Simulation summary

monoclinic aluminium bromide (P2_1/c) | optB88-vdW//rev-vdW-DF2 (remark: not checked against measurements) | harmonic formation free energy at 200 °C relative to solid Al and gaseous Br2 at 1 bar: -1.142 eV/atom | harmonic formation free energy at 300 °C relative to solid Al and gaseous Br2 at 1 bar: -1.088 eV/atom | harmonic formation free energy at 400 °C relative to solid Al and gaseous Br2 at 1 bar: -1.035 eV/atom
gas-phase dissociative electron attachment e⁻ + HfBr(NMe2)2 → HfBr(NMe2) + NMe2⁻ | PBE0-D3(BJ)//ωB97X-D3(BJ) (remark: not checked against measurements; the spin-orbit correction may lower a closed shell slightly too much) | thermochemical threshold Eth(0 K): 3.52 eV
Al(CH3)I2 adsorbed on Al-terminated γ-TiAl(110) | r2SCAN+rVV10//rev-vdW-DF2 (remark: the same calculation in rev-vdW-DF2 missed its lab check on binding energies; some starts fell apart, so it may be short-lived; the slab's lower magnetic state isn't used) | harmonic ΔG_ads at 200 °C, 10 Pa: -0.66 eV | harmonic ΔG_ads at 300 °C, 10 Pa: -0.38 eV | harmonic ΔG_ads at 400 °C, 10 Pa: -0.11 eV
CHCCHC* dissociation to 2 CHC* on Ru(0001) | r2SCAN+rVV10//rev-vdW-DF2 (remark: the same calculation in rev-vdW-DF2 missed its lab check) | activation energy from the adsorbed reactant: 1.24 eV
attack of HF in water that splits the Al–N bond of [Al(OH)3–NH2]⁻ (an anionic cluster modeling AlN in an alkaline environment), extra explicit waters: 3, etchant: 1 M, path: new group binds to the metal first | r2SCAN-D4/SMD//B3LYP-D4 (remark: this method missed its lab check; includes the metal's uptake of water; the metal may hold too few waters) | complexation free energy at 25 °C (reactant complex minus separated reactants): -71.8 kJ mol⁻¹ | ΔG_TS1 relative to the sum of the isolated reactants (Al–F bond making, T = 25 °C): -66.9 kJ mol⁻¹ | intermediate free energy referenced to the free reactants (bond not yet broken, entering group other than water bonded to the metal, 25 °C): -111.6 kJ mol⁻¹ | ΔG‡(TS2) with respect to the separated reactants for Al–N bond scission at 25 °C: -98.2 kJ mol⁻¹ | ΔG(separated reactants → product complex) at 25 °C: -110.3 kJ mol⁻¹
amorphous mixed oxide of indium, gallium and zinc in the atomic proportions 2:1:2, Zn atom (bonded to 4 O at 1.94 to 2.05 Å), pristine structure from quench run 4 | LAK on r2SCAN geometries (remark: such values missed their lab check; a learned potential made the glass) | ⁶⁷Zn NQCC (C_Q): 14.7 MHz
amorphous Al2O3 film on amorphous Si3N4, O atom (bonded to 3 Al at 1.78 to 1.82 Å; 0.4 Å into the amorphous Al2O3 from the interface) in a stack | hybrid DFT (HSE06) (remark: one small model of the interface) | oxygen partial atomic charge (IAO scheme, ground state): -0.89 e
cleavage of the Hf–O bond by H2O2 (O–O bond retained) in water for the Hf(OH)3-OHf(OH)3 cluster model of HfO2, extra explicit waters: 3, etchant: 1 M, path: new group binds to the metal first | ωB97M-V/SMD//B3LYP-D4 (remark: this method missed its lab check; includes the metal's uptake of water; the metal may hold too few waters; forms with a further bridge, which can be much lower, were left out) | electronic energy of the third intermediate relative to the separated reactants (with the bond whole and a new group other than water on the metal): -177.7 kJ/mol | electronic energy of the fourth transition state relative to the separated reactants (2 H transfers): -115.6 kJ/mol | electronic energy of the fourth intermediate relative to the separated reactants (with the bond whole and a new group other than water on the metal): -128.0 kJ/mol | electronic energy of the fifth transition state (Hf–O bond breaking) relative to the isolated reactants: -117.8 kJ mol⁻¹ | ΔEel(separated reactants → product complex): -118.6 kJ mol⁻¹
Mo (110), bare, reaction Mo(PhEt)2 → Mo(PhEt)* + PhEt* (Mo(PhEt)2 = bis(ethylbenzene)molybdenum) at a full inhibitor layer of acetylacetone (enol) (bound by Hacac → C5H7O2* + ½ H2; 3.3 per nm²), less one molecule per cell,, slab cell with a surface area of 1.54 nm² | rev-vdW-DF2//r2SCAN+rVV10 (remark: not checked against measurements; from a constrained structure, not a true saddle; the top may be a constrained point on the way into the layer) | apparent barrier (transition state vs. separated reactants): 2.49 eV | increase in TS energy caused by the inhibitor, relative to the uninhibited surface, each at its best site: 5.39 eV
C54 titanium digermanide (Fddd), averaged over orientations, grain-boundary-free, specularity parameter 0, axes a < b < c | RPBE + a Boltzmann size-effect model (remark: not checked against measurements; its bulk resistivity comes from a calculation that missed its lab check) | ρ_film (5 nm, 295 K): 30.4 uOhm cm | ρ_film (10 nm, 295 K): 23.3 uOhm cm | ρ_film (20 nm, 295 K): 19.5 uOhm cm | ρ_film (50 nm, 295 K): 17.3 uOhm cm
polar orthorhombic (Pca21) ZrO2, stress-free, uniform polarization reversal with the polar and spacer layers swapping roles | DFT (r2SCAN) (remark: not checked against measurements) | spontaneous polarization Ps (half the switched charge along c): 51.7 μC/cm2
Pt (Fm-3m), Zn on Pt's site at the 1/2⟨110⟩ 60° dislocation, Burgers vector 1/2⟨110⟩, line along ⟨110⟩, glide plane (111), one defect per 8.3 Å of line | DFT-PBEsol (remark: the same calculation in r2SCAN missed its lab check in other metals; only the best place tried, as it's hardly bound or is repelled) | segregation energy to the dislocation, sign chosen so that positive means attraction: 0.00 eV
amorphous In-Ga-Zn oxide (In:Ga:Zn = 5:1:3), In atom (bonded to 5 O; to 6 O without the defect; 2.42 Å from the defect) at an O vacancy (charge 0; the missing O was bonded to 2 In and 2 Zn; nearest metals Zn at 1.7 Å, Zn at 1.8 Å, In at 2.4 Å, In at 2.7 Å and Zn at 2.7 Å) | LAK on r2SCAN geometries (remark: such values missed their lab check, which had only other elements; a learned potential made the glass) | ¹¹⁵In quadrupolar coupling constant C_Q: 232 MHz
cubic cobalt disilicide (Fm-3m), unsupported 0.51-nm-thick nanosheet with (111) faces, made, 5-layer slab, Si-terminated on both sides, outermost Si–Si interlayer spacing 1.53 Å before relaxation | DFT (r2SCAN) (remark: not checked against measurements) | energy per atom relative to the bulk crystal at 0 K (excess atoms referenced to diamond-structure Si): 0.608 eV/atom | surface energy per nominal area at 0 K (excess atoms referenced to diamond-cubic Si): 1.99 J m⁻²
non-crystalline Ga-Zn oxide of metal composition Ga:Zn = 2:1, Ga atom (neighbours O at 1.78, 1.87 and 1.89 Å; nearest metal Ga at 2.77 Å; 1.82 Å from the defect) with the most spin in its sphere at an O vacancy (charge +1; the missing O was bonded to 2 Ga and 2 Zn; nearest metals Ga at 1.8 Å, Ga at 2.0 Å, Zn at 2.5 Å, Zn at 2.5 Å and Zn at 2.8 Å) | HSE06 on r2SCAN geometries (remark: a learned potential made the glass; this form is never the stable one in HSE06) | atomic s spin population ρs in the PAW sphere: 0.060 electrons | p contribution to the atom's net spin in its projector augmented-wave (PAW) sphere: 0.069 electrons | spin-up minus spin-down d occupation in the atom's PAW sphere: 0.016 electrons
alpha-gallium(III) nitride, B–Li complex (B_Ga–Li_i), ground-state structure at each charge state q | DD-r2SCAN (remark: not checked against measurements) | lowest of the three principal elastic dipole components, charge +1, Fermi level pinned to the VBM (positive = lattice dilation): -13.2 eV | P2 (principal elastic dipole components ordered P1 ≤ P2 ≤ P3, positive = expansive), q = +1, EF = E_VBM: -9.0 eV | P_max(q = +1, EF = E_VBM), largest eigenvalue of the elastic dipole tensor (positive = expansion): -8.7 eV